At the r2SCAN ΔSCF on r2SCAN+rVV10 geometries level, a C atom (bonded to 3 H and C; 2.6 Å above the adsorbate-free surface's top heavy atom) of intact adsorbed Zr(NEtMe)4 on a-Al2O3 (7.2 OH/nm²) (surface concentration Γ = 0.45 nm⁻²) (remark: its lab check passed, but had no case like this; one small patch, and a learned potential made the glass; the surface is metastable, as it has a lower form; at best metastable, as a reacted form is lower; a bond of the surface opens) shows a C 1s core ionization energy (relative to the vacuum level of the surface with no adsorbate, calibrated using one experimental peak) of 289.71 eV.
According to r2SCAN+rVV10, a ferroelectric Pca2_1 Hf0.5Zr0.5O2(001) film sandwiched between C-terminated TiC(111) electrodes under short-circuit conditions (8 cation planes thick, ordered alloy, rock-salt TiC strained to fit the film, single domain, polarization counted from cubic fluorite) (remark: this method missed its lab check; an electrode reconstructed; an interface reacted; includes any change in the interface's bonding) has a ferroelectric modulation of the electron barrier height (polarisation away from minus towards the electrode) of -0.48 eV and a λ_eff of the electrode/film interface of -0.035 Å.
At the HSE06 level, O interstitial near the interface of noncrystalline SiO2 on noncrystalline InGaZnO4 (model 2) (in InGaZnO4 (amorphous), d = 4.0 Å from interface 2, bonded neighbours 2 In + 1 Zn and 2 In + 1 Zn in charge states +1 and -2, respectively) (remark: one site in one model; the defect moves or rebonds away from this site; this method missed its lab check; includes rebonding) shows a vertical defect level above the valence band edge of amorphous InGaZnO4, charge state +1 to 0 of 2.90 eV, a relaxation energy after the vertical transition from charge +1 to 0 of 1.71 eV and a ΔQ between the relaxed geometries of charge states +1 and 0 of 7.0 amu^½ Å.
At the harmonic transition-state theory on rev-vdW-DF2 level, the reaction Al(acac)(CH3)* → Al(acac)* + CH3* on Rh(100) (acac: acetylacetonate) (remark: this method missed its lab check on barriers) shows a log10 k_f(200 °C) in s⁻¹ of 5.1, a log10 k_f(300 °C) in s⁻¹ of 6.3, a log10 k_f(400 °C) in s⁻¹ of 7.2 and a log10 of the reverse reaction rate per site in s⁻¹ at unit coverages and 300 °C of 8.6.